## gaseous MoCl5(NHMe), name: pentachloro(methylamido)molybdenum
PBE0-D3(BJ)//ωB97X-D3(BJ) results
remark: not checked against measurements; the ion is at best metastable
adiabatic ionization energy: 8.82 eV

## asymmetric 21.8° grain boundary (1 -5 3)/(1 -17 5) (Σ21) in fluorite NiSi2
r2SCAN results
remark: not checked against measurements
grain boundary energy: 1.04 J/m²

## decomposition of surface-bound CH₃CH₂CH₂ to surface-bound CH₃CHCH₂ and hydrogen adatom on Ru(0001)
harmonic transition-state theory on rev-vdW-DF2 results
remark: this method missed its lab check on barriers
log10 of the forward rate constant in s⁻¹ (200 °C): 12.5
log10 of the forward rate constant in s⁻¹ (300 °C): 12.6
log10 of the forward rate constant in s⁻¹ (400 °C): 12.6
log10 of the backward rate constant in s⁻¹ (300 °C, per site at unit coverages): 7.3

## gas-phase reaction Si(nPr)Cl3 → SiHCl3 + propene
ωB97M-V//PBE0-D3(BJ) results
remark: not checked against measurements
activation enthalpy at 298 K (one step): 317.5 kJ/mol
Gibbs energy of activation at 298 K and 1 bar (one step): 319 kJ/mol
Gibbs energy of activation at 500 K and 1 bar (one step): 319 kJ/mol
Gibbs energy of activation at 700 K and 1 bar (one step): 319 kJ/mol

## gas-phase electron-impact dissociative ionization e + PF₅ → PF₄⁺ + F + 2e
r²SCAN-D4//ωB97X-D3(BJ) results
remark: not checked against measurements
thermochemical threshold energy at 0 K: 13.16 eV

## TiCl₂ adsorbate on γ-phase TiAl(110) with Al termination
r²SCAN+rVV10//rev-vdW-DF2 results
remark: the same calculation in rev-vdW-DF2 missed its lab check; the energy of spin polarization is rev-vdW-DF2's; the slab's lower magnetic state isn't used
formation energy (against Ti(s), HCl(g) and H2(g)): -4.02 eV

## isolated system of one neutral tellurium atom and one neutral mercury atom, most stable electronic state found, E = 0 for the dissociated atoms
scalar-relativistic LDA results
remark: not checked against measurements
interaction energy (0.4 Å apart): 8882.8 eV
interaction energy (0.45 Å apart): 6216.0 eV
interaction energy (0.5 Å apart): 4506.6 eV
interaction energy (0.6 Å apart): 2531.7 eV
interaction energy (0.7 Å apart): 1466.8 eV
interaction energy (0.8 Å apart): 881.4 eV

## 180°-twisted (antiparallel) SnS₂ bilayer whose stacking slides from AbC AcB to AbC BaC, 8 GPa out-of-plane compression, bottom-to-top site notation, anions capitalized
rev-vdW-DF2 results
remark: the same calculation in r2SCAN+rVV10 missed its lab check; sensitive to the choice of valence shells
width of a shear domain wall (Frenkel-Kontorova model): 1.57 nm

## amorphous InGaZnO4, Ga atom (bonded to 4 O; 3.19 Å from the defect) at an O vacancy holding one H (charge +1; as H on metal; the missing O was bonded to 1 In, 1 Ga and 1 Zn; nearest metals Ga at 2.0 Å, In at 2.3 Å, Zn at 2.5 Å, Ga at 2.8 Å and Ga at 3.2 Å)
r2SCAN results
remark: not checked against measurements; a learned potential made the glass; without the cell's charged background, about 0.2 eV higher per unit of positive charge; with the core hole its sign may differ
initial-state Ga 1s binding-energy shift (relative to its element's mean in the defect-free film): 0.08 eV
initial-state Ga 1s binding-energy shift (relative to the same atom without the defect): 0.14 eV

## wurtzite beryllium oxide [P6₃mc, No. 186], substitutional indium impurity at the beryllium site
r2SCAN results
distance from the In atom to its nearest neighbour, O (charge +1): 1.97 Å
displacement of the In atom from the lattice site (charge +1): 0.05 Å
distance from the In atom to its nearest neighbour, O (charge 0): 2.06 Å
displacement of the In atom from the lattice site (charge 0): 0.03 Å
distance from the In atom to its nearest neighbour, O (charge -1): 2.15 Å
displacement of the In atom from the lattice site (charge -1): 0.12 Å

## otherwise clean germanium(001)-2×1, strained by +1.5% in-plane, reaction SiH2* → SiH* + H* (decomposition of an adsorbed fragment; the group's H moves to a surface Ge atom that is two bonds from its site) bridging the two atoms of one dimer (Ge and Ge), slab model with a 2.64 nm² lateral cell
rev-vdW-DF2//r²SCAN+rVV10 results
remark: r2SCAN+rVV10 missed its lab check on barriers
activation barrier: 1.20 eV
reverse barrier: 0.96 eV

## cubic palladium (Pd) [Fm-3m, No. 225], vacancy-trapped sulfur, S adjacent to 8 Pd, relative to the vacancy-free host and S₂ gas
r2SCAN results
remark: not checked against measurements; run without spin, though r2SCAN would give the crystal moments
solution energy (without zero-point energy): -0.58 eV
solution energy (with zero-point energy): -0.57 eV

## a C vacancy near the interface of SiO2 on 4H-SiC(11-20), 2.2 Å into the 4H-SiC from interface 2, at a site bonded to 4 Si
TASK results
remark: one site in one model; the defect moves or rebonds away from this site; the same calculation in HSE06 missed its lab check
effective correlation energy U (charge +1): 1.97 eV

## aqueous cleavage of the Si-O bond of Si(C3H7)(OH)2-OSiH3 (a cluster model of a low-k film or a silane's monolayer) by HF, microsolvated by 3 extra waters, 1 mol/L etchant, associative route
LC-ωPBE-D3(BJ)/SMD//B3LYP-D4 results
remark: this method missed its lab check
Gibbs energy of the reactant complex relative to the separated reactants (25 °C): 19.5 kJ/mol
Gibbs energy of the first transition state relative to the separated reactants (Si-F forms and H transfer, 25 °C): 68.7 kJ/mol
Gibbs energy of the first intermediate relative to the separated reactants (adduct, 25 °C): 60.9 kJ/mol
Gibbs energy of the second intermediate relative to the separated reactants (adduct, 25 °C): 49.7 kJ/mol
Gibbs energy of the product complex relative to the separated reactants (25 °C): 15.2 kJ/mol

## gas-phase dissociation SnMe3Cl → SnMe3 + Cl
ωB97M-V//ωB97X-D3(BJ) results
remark: not checked against measurements
bond dissociation energy at 0 K: 4.29 eV

## a shorted capacitor of tetragonal (P4mm) BaTiO3 (001) between O-ended RuO2(110) electrodes, 11 cation planes thick, ending in BaO, rutile RuO2 strained to fit the film, single domain
PBEsol on r²SCAN+rVV10 geometries results
remark: the same calculation in r2SCAN+rVV10 missed its lab check; an interface reacted; sensitive to spin; includes any change in the interface's bonding
change in the electron barrier on polarization switching (pointing away from the electrode minus toward it): 0.07 eV

## interstitial hydrogen in amorphous indium gallium zinc oxide (In:Ga:Zn = 2:1:2), mean over sites, Fermi level at the conduction band minimum, against ½H₂
HISS results
remark: a learned potential made the glass; not checked against measurements; some of its traps are shallow in r2SCAN, and may ionise in a larger cell
formation energy (charge -1): 0.38 eV

## isolated system of one neutral hydrogen atom and one neutral hafnium atom, most stable electronic state found, E = 0 for the dissociated atoms
scalar-relativistic ωB97M-V results
remark: not checked against measurements
interaction energy (0.07 Å apart): 7912.5 eV
interaction energy (0.1 Å apart): 4513.8 eV
interaction energy (0.125 Å apart): 3098.6 eV
interaction energy (0.15 Å apart): 2229.4 eV
interaction energy (0.2 Å apart): 1247.1 eV
interaction energy (0.25 Å apart): 754.0 eV

## dissociation of isolated SbO⁻ to the Sb⁻ + O limit
ωB97M-V//ωB97X-D3(BJ) results
remark: not checked against measurements
dissociation energy at 0 K: 4.55 eV

## C14 Al₂Hf [P6₃/mmc, No. 194]
rev-vdW-DF2 results
formation energy: -0.4 eV/atom

## wurtzite AlN doped with 16.7% Y on the cation sites, (0001) epitaxial film, biaxial strain of -2%, alloy modelled by one Al₄₀Y₈N₄₈ SQS, spatially uniform P reversal passing through hexagonal BN-like layers
HSE06 on r²SCAN+rVV10 geometries results
calculated band gap (at the transition state): 3.7 eV

## amorphous phase of LaAlO₃, reaction La-O + HF → La-F + H-O of one molecule with one La-O bond, at one 2.79 Å bond picked for a low transition state, with the attacked La bonded to 6 O, and the leaving O to 4 La at angles of 87°, 127° and 130° to the bond, in the product
r²SCAN+rVV10 results
remark: a learned potential made the glass; other bonds change too; the molecule falls apart with no barrier; the attacked bond doesn't fully break
Bader charge of the attacked La: 2.13 e
Bader charge of the leaving O: -1.39 e
Bader charge of the molecule's F: -0.86 e
Bader charge of the transferred H: 0.66 e

## gaseous Zr(NMe2)2(OH)2, name: bis(dimethylamido)dihydroxozirconium
ωB97M-V//ωB97X-D3(BJ) results
N 2p share of the orbital emptied by vertical ionization: 68 %
H 1s share of the orbital emptied by vertical ionization: 17 %
Zr 4d share of the orbital emptied by vertical ionization: 6 %
root-mean-square radius of the orbital emptied by vertical ionization: 1.6 Å

## gaseous Hf(OMe)3, name: trimethoxohafnium
B2GP-PLYP-D3(BJ)//ωB97X-D3(BJ) results
remark: not checked against measurements
vertical ionization energy: 6.17 eV
adiabatic ionization energy: 5.90 eV
vertical electron affinity: 0.33 eV
adiabatic electron affinity: 0.37 eV
anion vertical detachment energy: 0.40 eV

## gaseous Mo(PF3)2, name: bis(trifluorophosphine)molybdenum
ωB97M-V//ωB97X-D3(BJ) results
remark: not checked against measurements
anion vertical detachment energy: 1.85 eV

## reaction [Cu(H₂O)₆]²⁺ + N₂H₄ ⇌ [Cu(N₂H₄)(H₂O)₅]²⁺ + H₂O in aqueous solution, ligand, in any protonation state: hydrazine
r²SCAN-D4/SMD//B3LYP-D4 with 12 explicit outer waters results
remark: the same calculation in ωB97M-V/SMD missed its lab check; the method's mean absolute error on like measurements is 1.9 log units
log10 of the binding constant at 25 °C: 5.7

## cubic indium phosphide (InP) [F-43m, No. 216], isotropic in-plane tensile strain, (100) orientation, out-of-plane lattice spacing optimized
r2SCAN results
in-plane normal stress (along [010], at the highest stress, positive in tension): 11.3 GPa
in-plane normal stress (perpendicular to [010] in the plane, at the highest stress, positive in tension): 11.3 GPa
shortest In-P distance (among the unstrained crystal's neighbours, at the highest stress): 2.75 Å
longest In-P distance (among the unstrained crystal's neighbours, at the highest stress): 2.75 Å

## Cu [Fm-3m], F-H pair (F on Cu's site and interstitial H), 108-site supercell, 2.76 Å apart, sharing 3 host neighbours, H beside 6 Cu
PBEsol on rescaled r²SCAN geometries results
remark: not checked against measurements
binding energy (positive if they attract): 0.053 eV

## Zn at the Σ11 (332)[1-10] symmetric tilt grain boundary in bcc Mo, Mo substitutional site, 3.8 Å off the boundary plane, 1 solute/0.93 nm²
r2SCAN results
remark: this method missed its lab check
segregation energy from a substitutional site in bulk Mo (negative if bound): -0.04 eV

## the gas-phase dissociative ionization e⁻ + As(OEt) → As + OEt⁺ (rearranged) + 2 e⁻
CCSD(T)//ωB97X-D3(BJ) results
remark: not checked against measurements
thermochemical threshold energy at 0 K: 8.97 eV

## Al-doped Si (Fd-3m, 3.9×10²⁰ cm⁻³, 0.781 at.% substitutional Al), periodic neutral impurities, r2SCAN lattice of the undoped host, spin-orbit coupling neglected
LAK on r²SCAN geometries results
remark: not checked against measurements
dopant scattering potential for holes (rms matrix element times cell volume, between states 0.50 Å⁻¹ apart and 0.23 eV from the band edge): 52 eV Å³

## interstitial Co in amorphous HfSiO₄, lowest-energy site per supercell, averaged over supercells
HSE06 on r²SCAN geometries results
remark: not checked against measurements; a learned potential made the glass; an electronic state is unsure; this method may prefer other sites
transition level above valence band (+1/-1): 4.72 eV